Cu3 Li1 Na2 Se3 in Imm2 by HSE06 => formation energy per atom -0.77 eV/atom
Cu3 Se2 in P-42_1m by r2SCAN+rVV10 => formation energy per atom -0.18 eV/atom [experiment: formation enthalpy = -96.8 kJ/mol (298.15 K, mean of direct synthesis calorimetry and electrochemical cell results)]
Co3 Ge4 in I4_122 by r²SCAN => formation energy per atom -0.01 eV/atom
Nb2Ni3Ge in P63/mmc by r²SCAN => formation energy per atom -0.38 eV/atom
Al1 Au1 Y1 in Pnma by r²SCAN => formation energy per atom -0.89 eV/atom
B1 Cd2 F4 Sb1 in P2_12_12_1 by r2SCAN+rVV10 => formation energy per atom -2.03 eV/atom
Ba2 Bi3 La2 in R-3m by r2SCAN+rVV10 => formation energy per atom -1.08 eV/atom
Al2 Ga2 Li1 in I4/mmm by PBEsol => formation energy per atom -0.11 eV/atom
Ga9 H2 Sb7 Te2 in Amm2 by r2SCAN+D4 => formation energy per atom -0.20 eV/atom
Co1 Li1 P1 in P4/nmm by r²SCAN => formation energy per atom -0.65 eV/atom
α-diselenium dibromide by r2SCAN+rVV10 => formation energy per atom -0.07 eV/atom
Cu3 Fe1 S8 in R-3 by r²SCAN => formation energy per atom -0.26 eV/atom
Ag1 Te2 Y1 in P3m1 by r2SCAN+rVV10 => formation energy per atom -1.05 eV/atom
Cs2OsO4 in I-42d by r²SCAN => formation energy per atom -1.49 eV/atom
Pa3 Te1 in Pm-3m by r²SCAN => formation energy per atom -0.41 eV/atom
Cs2Nb2Se5S in P21 by r2SCAN+rVV10 => formation energy per atom -1.20 eV/atom